With ωB97M-V//ωB97X-D3(BJ), we obtain for the gas-phase dissociative ionization e⁻ + iPrOH → CH3CH(CH2)OH + H⁺ + 2 e⁻ (parent molecule: isopropanol) a thermodynamic threshold energy at 0 K of 17.78 eV.
With ωB97M-V//ωB97X-D3(BJ), we obtain for the gas-phase electron-impact dissociative ionization ZrF(OH) + e⁻ → OH⁺ + ZrF + 2e⁻ (remark: not checked against measurements; a ground state's spin is unsure) a thermodynamic threshold energy at 0 K of 18.37 eV.
Calculations on the gas-phase ion-pair formation e⁻ + InMe(NCO) → In(NCO)⁻ + CH3⁺ + e⁻ with r2SCAN-D4//ωB97X-D3(BJ) (remark: not checked against measurements) yield a thermodynamic threshold energy at 0 K of 10.07 eV.
With r2SCAN-D4//ωB97X-D3(BJ), we obtain for the gas-phase dissociative electron attachment e⁻ + GeH2(NMe3) → GeH(NMe3)⁻ (as loosely held pieces) + H (remark: not checked against measurements) a thermodynamic threshold energy at 0 K of 2.60 eV.